DFT results

Compound, System, Theory, Remark, Quadrupole coupling C_Q of ⁶⁷Zn [MHz]
a-InGaZnO4 (cooling rate 270 K/ps), "Zn atom (bonded to 4 O at 1.89 to 2.15 Å), defect-free quenched configuration #6", r2SCAN with semicore states, such values missed their lab check; a learned potential made the glass, -30.5